compound & space group & case & method & remark & result & experimental value \\
\hline
cubic Co$_2$TiGe (110) surface & Fm-3m & 8.2 Å film & GGA-PBEsol & - & density of states within about 0.2 eV of the Fermi energy 0.746 states/eV per atom; spin polarization ratio near the Fermi energy 2.20 %; largest local spin magnetic moment μ$_{spin}$ 0.551 μ_B & - \\
UO$_2$F$_2$ (uranyl fluoride) & - & selenium-on-fluorine substitution (SeF) in a sheet, 1 in 14 & PBEsol+U & - & net spin magnetisation per cell 1 μ_B; largest local spin magnetic moment μ$_{spin}$ 0.589 μ_B & - \\
monoclinic HgIn$_4$Te$_3$ (010) surface & P2/c & 8.7 Å film & GGA-PBEsol & - & density of states within about 0.2 eV of the Fermi energy 0.363 states/eV per atom & - \\
orthorhombic Ni$_8$TiZr$_3$ & Immm & - & r²SCAN & - & mean interatomic distance between zirconium and its 10 nearest neighbouring atoms 2.657 Å & - \\
monoclinic InSc$_2$Cu$_3$O$_6$ & C2/m & - & MACE-MPA-0 (machine-learned potential) & - & G$_H$ 36.63 GPa; VRH Young's modulus 100.2 GPa; highest phonon frequency at q = 0 for the cell used in the calculation 633.8 cm^-1; CuInO$_2$–CuScO$_2$ mixing energy (R-3m endmembers as reference) 25.03 meV atom⁻¹; Poisson's ratio (Hill) 0.367; aggregate compressional wave velocity V$_P$ 5.911 km s⁻¹ & - \\
trigonal Sn$_2$PdAu$_3$In$_3$ & P3m1 & neutral indium monovacancy (VIn) (6-fold site), 36-atom cell, from the pure elements & r2SCAN+SOC & doubtful: it includes the strain energy of another functional's geometry & E$_f$ 1.40 eV & - \\
trigonal Al$_2$In$_3$Sc$_3$N$_8$ & P3m1 & neutral oxygen interstitial defect ($\mathrm{O_{i}}$), 32-atom cell & GW (G0W0 from r2SCAN) & - & theoretical widest gap in the density of states around E$_F$ 2.484 eV; theoretical ε(lowest unoccupied) − ε(highest occupied) 2.484 eV & - \\
triclinic In$_5$As$_2$P$_2$Sb & P1 & - & r²SCAN & - & calculated density 5.282 g cm⁻³; ⟨d$_{NN}$⟩ 2.607 Å; lattice parameter a 6.116 Å; cell length b 7.482 Å; c-axis lattice parameter 7.485 Å; mean interatomic distance between arsenic and its 4 nearest neighbouring atoms 2.649 Å & - \\
monoclinic As$_2$Se$_3$ (arsenic selenide) & C2/m & gallium-on-arsenic substitution (GaAs) (3-fold site), 1 in 12 & LDA & - & theoretical widest gap in the density of states around E$_F$ 0.589 eV; theoretical ε(lowest unoccupied) − ε(highest occupied) 0.589 eV & undoped As2Se3 (amorphous): optical gap 1.76 eV (Tauc plot) \\
monoclinic Al$_2$Pt$_8$Rh (001) surface & C2/m & 5.9 Å film & r²SCAN & - & work function φ 4.83 eV & - \\
triclinic Sb$_4$Te$_4$Se$_3$S & P1 & - & GGA-PBEsol & - & transverse sound velocity v$_t$ of the polycrystalline aggregate 1.369 km s⁻¹; elastic Debye temperature θ$_D$ 148.0 K & - \\
trigonal Al$_2$MoNb$_3$C$_2$ & P3m1 & - & GGA-PBEsol & - & volume 14.0 Å³ per atom & - \\
monoclinic Pt$_5$S$_2$Se$_6$Te$_2$ & Cm & neutral platinum monovacancy (VPt) (next to 4 Se and 2 Te), 30-atom cell & r2SCAN+D3(BJ) & - & density of states within about 0.4 eV of the Fermi energy 0.296 states/eV per atom & - \\
Rb4Mg4Bi3As & I4mm & - & optB88-vdW & doubtful: it includes the strain energy of another functional's geometry & RbMgAs–RbMgBi mixing energy (P4/nmm endmembers as reference) 13.63 meV atom⁻¹ & - \\
monoclinic Zn$_2$IrY$_8$ (110) surface & C2/m & 9.6 Å film & r²SCAN & - & work function φ 3.08 eV & - \\
orthorhombic Cu$_2$ScSi (001) surface & Cmcm & 9.5 Å film & HISS & doubtful: it includes the strain energy of another functional's geometry & surface energy per unit area 1.58 J/m2 & - \\